Q: What does r2SCAN+rVV10 give for a vanadium substitutional on Nb (site 2 of 5) in InMoNb₁₄ (P4/mmm) (site fraction 1/28)?
A: The density of states within about 0.4 eV of the Fermi level is 1.048 states/eV per atom.

Task: estimate the N12 result for Mn4Co5Ga (P4/mmm).
Answer: density of states within about 0.4 eV of the Fermi level 0.839 states/eV per atom, spin polarisation near the Fermi level 65.60 % and largest spin moment on one atom 2.735 μB

Task: estimate the r²SCAN result for a Si substitutional on Ga (9-fold site) in GaMg₂ (P31c) (site fraction 1/18) (remark: doubtful: the cells may differ in a second way, such as a distortion that only some of them made, so their differences needn't come from the stated change).
Answer: density of states within about 0.4 eV of the Fermi level 0.303 states/eV per atom

Task: estimate the HSE06 result for Ta₇GeCo₄ (Cm) (intermediate pair) (remark: doubtful: the average over energy may be far from the value at the Fermi level itself, and can even change the other way).
Answer: density of states within about 0.4 eV of the Fermi level 0.620 states/eV per atom

Task: estimate the r²SCAN result for a Sn substitutional on Pd (site 1 of 2) in D022 Pd₃Nb (I4/mmm) (site fraction 1/27).
Answer: density of states within about 0.4 eV of the Fermi level 0.483 states/eV per atom

Task: estimate the r²SCAN result for RhIrMnHf (F-43m).
Answer: density of states within about 0.4 eV of the Fermi level 0.320 states/eV per atom, spin polarisation near the Fermi level 20.12 % and largest spin moment on one atom 4.163 μB

Task: estimate the GGA-PBEsol result for a Ba substitutional on Cs in WNaCs₂F₆ (Fm-3m) (site fraction 1/6) (remark: doubtful: the average over energy may be far from the value at the Fermi level itself, and can even change the other way).
Answer: density of states within about 0.4 eV of the Fermi level 0.821 states/eV per atom

Q: What does r²SCAN give for a neutral Ni vacancy (site 1 of 2) in Ni₆PtGe (P-6m2) (cell size N_atoms = 24)?
A: The density of states within about 0.4 eV of the Fermi level is 1.045 states/eV per atom, the spin polarisation near the Fermi level is -55.51 %, the net spin moment of the cell is 10.42 μB and the largest spin moment on one atom is 0.668 μB.

Task: estimate the MS-B86bl result for Cu₇SrO₁₂ (Im-3).
Answer: density of states within about 0.4 eV of the Fermi level 0.410 states/eV per atom

Q: What does vdW-DF2 give for GaHf₂N (R3m)?
A: The density of states within about 0.4 eV of the Fermi level is 0.348 states/eV per atom.

Q: What does SCAN+rVV10 give for a neutral C vacancy (next to 6 Ti) in VTi₃C₂P₂ (P3m1) (cell size N_atoms = 32)?
A: The density of states within about 0.4 eV of the Fermi level is 0.441 states/eV per atom.

Q: What does r²SCAN give for NiCoIr₂ (I4/mmm)?
A: The density of states within about 0.4 eV of the Fermi level is 1.011 states/eV per atom, the spin polarisation near the Fermi level is 9.18 % and the largest spin moment on one atom is 2.156 μB.

Task: estimate the LDA result for Al substituting for Sn in α-Sn (Fd-3m) (12.5% Al).
Answer: density of states within about 0.4 eV of the Fermi level 0.392 states/eV per atom

Q: What does MS-B86bl give for a neutral S vacancy in Pd5S2 (P-1) (28-atom cell)?
A: The density of states within about 0.4 eV of the Fermi level is 0.601 states/eV per atom.

Q: What does r²SCAN give for a neutral Zr vacancy (site 1 of 2) in InZr₃ (I4/mmm) (cell size N_atoms = 36)?
A: The density of states within about 0.4 eV of the Fermi level is 0.930 states/eV per atom.

Q: What does r²SCAN give for a neutral Ru vacancy in Zr4RuPd (P4/mmm) (24-atom cell)?
A: The density of states within about 0.4 eV of the Fermi level is 0.758 states/eV per atom.

Q: What does HSE06 give for a neutral Cu vacancy (site 3 of 3) in Cu₆Pt (I4/mmm) (cell size N_atoms = 35)?
A: The density of states within about 0.4 eV of the Fermi level is 0.257 states/eV per atom.

Task: estimate the GGA-PBEsol result for a Zr substitutional on vanadium (site 3 of 5) in Mo₂V₉ (C2/m) (x_Zr = 11.1%).
Answer: density of states within about 0.4 eV of the Fermi level 1.331 states/eV per atom

Q: What does r2SCAN+rVV10 give for a Pd substitutional on Pt (site 1 of 5) in Sn₃InPt₁₂ (P4/mmm) (site fraction 1/24)?
A: The density of states within about 0.4 eV of the Fermi level is 0.409 states/eV per atom.

Q: What does GGA-PBEsol give for In₅Te₂SeS₂ (C2/m)?
A: The density of states within about 0.4 eV of the Fermi level is 0.433 states/eV per atom.

Q: What does PBEsol+SOC give for Nb₅Te₄ (I4/m)?
A: The density of states within about 0.4 eV of the Fermi level is 0.619 states/eV per atom.

Q: What does vdW-DF-C09 give for an Au substitutional on Cu in Cu₃Sc₃SiGe₂ (P31m) (site fraction 1/9)?
A: The density of states within about 0.4 eV of the Fermi level is 0.246 states/eV per atom.

Task: estimate the GGA-PBEsol result for a Cu substitutional on Co (site 2 of 2) in PdCo₃ (I4/mmm) (x_Cu = 16.7%).
Answer: density of states within about 0.4 eV of the Fermi level 1.064 states/eV per atom, spin polarisation near the Fermi level -68.61 %, net spin moment of the cell 9.258 μB and largest spin moment on one atom 1.804 μB

Task: estimate the r²SCAN result for Mo₃Nb₂Si₁₀ (Fmmm).
Answer: density of states within about 0.4 eV of the Fermi level 0.229 states/eV per atom